- amorphous Si2N2O with surface densities of 1.7 NH2, 3.4 OH and 3.4 NH per nm², surface Si atom (bonded to O and 2 N, and to O of the adsorbate; 1.5 Å below the adsorbate-free surface's top heavy atom) beside reacted O2 (split into O (on N) and O (on Si)), adsorption density 0.85 nm⁻²: r²SCAN+rVV10 (remark: one small patch, and a learned potential made the glass; the surface is metastable, as it has a lower form; other products may be lower) internuclear distance of the silicon-oxygen bond 1.63 Å, distance from Si to its nearest bonded N neighbour 1.69 Å, longest Si-N bond distance 1.76 Å, bond length between surface Si and adsorbate O 1.64 Å